* Ag$_{2}$AuNpO$_{6}$ [C2/m]: DFT (r2SCAN) electron effective mass 2.00 m_e
* Rb2Mn(SeO4)2·6H2O [P21/c]: r2SCAN+U Se 4p electron count per atom (filled states) 1.4, DOS-weighted average of E − E$_{VBM}$ over occupied Se 4p states -6.44 eV, O 2p electron count per atom (filled states) 5.0, DOS-weighted average of E − E$_{VBM}$ over occupied O 2p states -4.14 eV
* Ce$_{4}$CBr$_{4}$Cl [C2/m]: r2SCAN+U cell volume per atom 29.0 Å³ per atom
* AgNSr₃ [Pm3̄m]: r2SCAN+rVV10 unscreened intraband plasma energy 3.32 eV, lowest plasmon frequency 4.35 eV, width of the transparent region above the plasmon frequency 0.00 eV, solar absorptance at zero transmittance 56 %, daylight transmission at 10 nm thickness 64 %, mean ε2 over 800–2500 nm (interband only, no Drude term) 7.9
* KAg2SbBr8 [P-1]: r2SCAN+rVV10 nearest-neighbour Ag–Br distance 2.55 angstrom, nearest-neighbour Sb–Br distance 2.67 angstrom, nearest-neighbour K–Br distance 3.29 angstrom
* CCl4 [P21/c]: r2SCAN+rVV10 V$_{zz}$(C) -0.036 ×10²¹ V/m², electric field gradient asymmetry η at the carbon nucleus 0.29
* SrAu$_{6}$Al$_{3}$ [P1]: DFT (r2SCAN) unscreened intraband plasma energy 3.98 eV, smallest principal value of unscreened ħω_p 3.66 eV, lowest plasmon frequency 9.65 eV, −Re(ε)/Im(ε) at a wavelength of 633 nm 0.59, solar absorptance at zero transmittance 31 %, daylight transmission at 10 nm thickness 25 %
* Ag$_{12}$In$_{3}$Sn [P4/mmm]: DFT (r2SCAN) Ag 4d electron count per atom (filled states) 9.8, E$_{F}$-referenced center of mass of the occupied Ag 4d partial DOS -5.08 eV, In 5s electron count per atom (filled states) 1.4, E$_{F}$-referenced center of mass of the occupied In 5s partial DOS -5.96 eV, In 5p electron count per atom (filled states) 2.5, E$_{F}$-referenced center of mass of the occupied In 5p partial DOS -3.35 eV
* Sc$_{8}$Ru$_{2}$Pd [Imm2]: DFT (r2SCAN) V$_{zz}$(Ru) 10.6 ×10²¹ V/m², electric field gradient asymmetry η at the ruthenium nucleus 0.23, magnitude of C$_{Q}$(Ru) 118 MHz, frequency of the uppermost Ru NQR line 35.0 MHz, V$_{zz}$(Pd) -6.42 ×10²¹ V/m², electric field gradient asymmetry η at the palladium nucleus 0.63
* C$_{16}$H$_{14}$O$_{2}$ [P2$_{1}$2$_{1}$2]: r2SCAN+rVV10 shifted to the HSE06 gap energy at which direct absorption first reaches 1 per micrometre 4.26 eV, theoretical absorption onset relative to the band gap 0.02 eV, energy at which direct absorption first reaches 10 per micrometre 4.52 eV, direct optical absorption coefficient α at λ = 589 nm 0.00 per μm, ideal solar cell efficiency for a 0.5 μm thick absorber with direct absorption only 0.0 %
* Ta$_{2}$NbMoS$_{8}$ [Pmm2]: r2SCAN+rVV10 heat of formation -1.15 eV per atom
* Sr$_{3}$LaPd$_{8}$ [R3m]: DFT (r2SCAN) average QTAIM atomic volume of Sr 17.6 Å3, average QTAIM atomic volume of La 21.6 Å3, average QTAIM atomic volume of Pd 20.9 Å3